DFT results

The reaction O-H* + (O)2Ta(NtBu)(NEt2)* → (O)3Ta(NtBu)* + HNEt2 (later ligand exchange; following O-H* + Ta(NtBu)(NEt2)3 → O-Ta(NtBu)(NEt2)2* + HNEt2 and then O-H* + O-Ta(NtBu)(NEt2)2* → (O)2Ta(NtBu)(NEt2)* + HNEt2; the grafted Ta is bonded to two O and one OH of the surface) on hydroxylated α-Al2O3(0001) slab carrying 15.3 bridging OH groups per square nanometre (1.37 nm² surface cell) was studied in transition-state theory on HSE06-D3(BJ)//r²SCAN+rVV10 (remark: r2SCAN+rVV10 missed its lab check on barriers; the products lie above the transition state), where its common logarithm of the barrier-crossing rate coefficient in s⁻¹ at 100 °C equals 10.7, its common logarithm of the barrier-crossing rate coefficient in s⁻¹ at 200 °C equals 11.2, its common logarithm of the barrier-crossing rate coefficient in s⁻¹ at 300 °C equals 11.5 and its common logarithm of the barrier-crossing rate coefficient in s⁻¹ at 400 °C equals 11.7.
Within HSE06, Mn_Ga–As_N in wurtzite GaN (charge +1, spin 3/2, about Cs symmetry, nucleus: Ga with 4 N at 1.91 to 1.97 Å, 2.84 Å from the atom with the most spin, mean of 2 alike) (remark: the isotropic part lacks core polarization) is found to have a gallium-69 contact hyperfine constant of 13.0 MHz and a ⁶⁹Ga anisotropic hyperfine parameter b (A∥ = a + 2b) of 0.97 MHz.
Within HSE06, oxygen vacancy (V_O) close to the interface between amorphous La2O3 and amorphous HfO2 (layer: amorphous HfO2, distance from interface 1: 2.3 Å, bonded atoms: 3 Hf) (remark: one site in one model) is found to have a net spin magnetic moment in charge state +1 of 1 μ_B, a minimum Hf–Hf distance across the vacancy (q = +1) of 3.40 angstrom and a Hirshfeld spin population of the most spin-polarized atom, Hf, charge state +1 of 0.32 μ_B.
An O atom (bonded to 1 In and 2 Ga; to 2 In and 2 Ga without the defect; 2.22 Å from the defect) at an O vacancy holding two H (charge +2; as one H on metal and a hydroxyl; the missing O was bonded to 2 In and 2 Ga; nearest metals Ga at 1.9 Å, Ga at 2.4 Å, In at 2.5 Å, In at 3.0 Å and In at 3.4 Å) in amorphous oxide with a metal composition of In:Ga:Zn = 2:3:1 was studied in LAK on r²SCAN geometries (remark: such values missed their lab check; a learned potential made the glass), where its C_Q (e²qQ/h) of ¹⁷O equals 5.04 MHz.
Within PBEsol (partly with r²SCAN force constants) + T-matrix, Cl_P in zincblende BP (in the q = +2 charge state) (remark: not checked against measurements; from a small supercell, whose images affect the defect strongly) is found to have a f_res,min from the phonon scattering phase shifts, sharp or broad resonance of 4.5 THz.
Within PBEsol on r²SCAN+rVV10 geometries, a SrTiO3-based perovskite alloy with 4 Ca on the Sr sublattice and 4 Hf on the Ti sublattice per 8 formula units (one SQS supercell relaxed to zero stress, P1 symmetry, pseudocubic a ≤ b ≤ c) (remark: not checked against measurements) is found to have an average BEC of O along a of -2.90 e, an average Z*_bb(O) of -2.84 e and an average Born effective charge of O along the c axis of -2.83 e.
Within harmonic transition-state theory on optB88-vdW//rev-vdW-DF2, SiH3N(CH3)2* → N(CH3)2* + SiH3* on Cl-precovered, Si-terminated CoSi2(111) (9.0 Cl/nm²) (1.12 nm² surface supercell) (remark: the same calculation in rev-vdW-DF2 missed its lab check on clean surfaces' barriers; the surface itself rearranges; the layer rearranges into a higher form than its reference, and a lower one may exist; may include a further rebuilding of the surface; a lower path may have been missed; no saddle, and the path may rise further; may be too fast, as any rise to the separated fragments isn't counted) is found to have a log10(k_f/s⁻¹) at 200 °C of -12.8, a log10(k_f/s⁻¹) at 300 °C of -8.2, a log10(k_f/s⁻¹) at 400 °C of -5.1 and a log10 of the reactive sticking probability at 300 °C, assuming no blocking by the layer of -19.8.
Within HSE06, Ti_Si–Ga_Si in 4H-SiC (4H polytype, charge 0, spin 1/2, on the hexagonal site of Si and the quasi-cubic site of Si, about Cs symmetry, nucleus: Ga with 4 C at 1.98 to 2.05 Å, part of the defect, 2.02 Å from the atom with the most spin) (remark: probably depends on the cell's size; the isotropic part lacks core polarization) is found to have a gallium-69 contact hyperfine constant of -134 MHz and a ⁶⁹Ga anisotropic hyperfine parameter b (A∥ = a + 2b) of 25.7 MHz.
diffusion of the pair of substitutional S and a vacancy on Si sites along the coincidence interface of tetragonal MoSi2(110) with bcc Ta(110) (3:7 lattice match, 24.7° rotation, strains of 1.4% and -3.1% in Ta) was studied in r2SCAN (remark: this method missed its lab check; an idealized interface), where its segregation energy of the defect from the MoSi2 lattice interior (negative = trapped at the boundary) equals -1.48 eV.
The reaction Ge-Ge + HF → Ge-F + H-Ge of one molecule with one Ge-Ge bond in amorphous GeSe network (after reaction, typical Ge–Ge bond of 2.55 Å (attacked Ge: 2 Se, 2 Ge, leaving Ge: 3 Se, 1 Ge at 105°, 115°, 132° to the bond)) was studied in r²SCAN+rVV10 (remark: a learned potential made the glass), where its attacked germanium to leaving germanium distance equals 3.87 angstrom, its distance of the molecule's fluorine atom from the attacked germanium atom equals 1.79 angstrom, its distance between the attacking molecule's fluorine and the transferring hydrogen equals 2.22 angstrom and its internuclear distance r from the migrating H to the leaving-group Ge equals 1.52 angstrom.
A Zr atom (bonded to 3 N, H and 2 C, and to W of the surface) of intact adsorbed ZrCp(NMe2)3 on bare W(110) (coverage 0.88 per nm²) was studied in PBEsol ΔSCF on r²SCAN+rVV10 geometries (remark: not checked against measurements; partly dissociated, with a bond stretched by over 18%; less sure for a transition metal in a compound), where its core-level Zr 3d5/2 binding-energy shift (relative to Zr bonded to 3 N and 5 C in gaseous ZrCp(NMe2)3, after adding the adsorbate-free surface's work function) equals -0.43 eV.
Within RPBE//r²SCAN+rVV10, the etch step *CoF + *F → CoF2(g) (the Co is an adatom, and takes F from the terrace) on Co(0001) whose terrace holds 10.7 F atoms per nm² (surface unit cell of 0.84 nm²) (remark: not checked against measurements; its electronic state is in doubt; the open-shell product is less sure) is found to have a reaction energy with the separated products as the final state of 0.33 eV, an E_des(product) of 0.60 eV and an E_des of the product from its lowest-energy adsorbed state found of 0.88 eV.